Calculated properties

Crystal  Symmetry  Case  Theory  Remark  Calculated bandgap energy [eV]
Ta4Ni3  P6/mmm  -  LDA  -  0.00
RbMgBi  P4/nmm  (110)-plane biaxial strain: -1.5%  B1WC  -  1.18
CsInS2  I-4m2  -  HSE  -  2.78
Mg2HgSeTe2  Cm  -  HSE12s  -  1.91
ordered Sn0.125Si0.375Ge0.5  P-43m  -  r²SCAN  -  0.50
As4S3O  P1  +1.5% biaxial strain in the (001) plane  r2SCAN+D3(BJ)  -  0.38
B4AlN2As3  R3m  -  HSE  doubtful  0.41
YCrF6  R-3  (0001)-plane biaxial strain: -4.5%  r2SCAN+rVV10  -  3.53